Simulation summary

tetragonal In1 K1 Te2 (space group I4/mcm), (100) slab, film thickness 12.8 Å by PET-OMAD-S (machine-learned potential) → surface energy 0.17 J/m²
rhombohedral Ge1 Si5 (space group R3), neutral H interstitial, Si-rich environment, 48 atoms per supercell by MACE-MPA-0 (machine-learned potential) → formation energy 0.97 eV